## GaNi6W (space group P4/mmm, No. 123), Si_Ga defect, substitution level 1/4
PBEsol results
electronic density of states near the Fermi level (within about 0.4 eV): 0.754 states/eV per atom

## PdCoGe2Si2 (space group R3m, No. 160), (11-20) surface plane, thickness t = 4.0 Å
r2SCAN results
WF: 4.58 eV